First-principles data

* Rb3Li2VF8 (P-3m1): r2SCAN+U n-type DOS effective mass 11 mₑ, conduction-band effective DOS at 300 K 8.6e+20 per cm³, separation between the lowest conduction band and the next one of the same spin 2.29 eV, energy of the opposite-spin conduction band minimum above the CBM 1.25 eV, effective mass of holes 29 mₑ, density-of-states mass m_d* for holes 17 mₑ
* ReK₂BrCl₆ (No. 1): r2SCAN+rVV10 shifted to the HSE06 gap photon energy hν at the 10 per micron onset of direct absorption 1.27 eV, maximum theoretical PV efficiency for a 0.5-micrometer-thick absorber (direct absorption only) 24.2 %
* Sn₅Fe₄ZnCu₁₀S₂₀ (No. 121): DFT (r2SCAN) B_0 77 GPa
* intermetallic BaSr₉Ca₂ (No. 123): DFT (r2SCAN) m(Ba) 0.05 μB, m(Ca) 0.07 μB
* KFeS₂O₉ (No. 11): r2SCAN+U magnetic moment 0.0 Bohr magnetons per atom
* intermetallic Sr₂Ag₄Zn₃Sn (No. 115): DFT (r2SCAN) ΔH_f -0.2 eV atom⁻¹
* cesium silver tin fluoride CsAgSnF₆ (No. 149): DFT (r2SCAN) minimum tin–fluorine bond distance d_min 1.98 Å, minimum silver–fluorine bond distance d_min 2.47 Å, minimum cesium–fluorine bond distance d_min 3.01 Å
* MgBi (C2/m): r2SCAN+rVV10 real permittivity ε′ at 633 nm -1.3, optical dielectric constant (imaginary part, 633 nm) 7.7